formula  case  theory  remark  log10 K_assoc at T = 25 °C
complexation equilibrium [Bi(HO₂)₂(H₂O)₄]⁺ + HO₂⁻ ⇄ [Bi(HO₂)₂(H₂O₂)(OH)] + 3 H₂O in water  ligand, in any protonation state: peroxide  PBE0-D3(BJ)/SMD//B3LYP-D4 with no outer waters  the same calculation in ωB97M-V/SMD missed its lab check; the method's mean absolute error on like measurements is 8.8 log units  18.7